Computed values

When the neutral Zr_Ge defect in Ge2NbSb2Zr (space group No. 99) (24-atom supercell) is calculated with r2SCAN, the density of states within about 0.4 eV of the Fermi level is 0.362 states/eV per atom. When the B_C defect (next to 6 Hf) in C2Hf2NZr (space group No. 156) (doped with 5.56% boron) is calculated with PBEsol, the density of states within about 0.4 eV of the Fermi level is 0.174 states/eV per atom.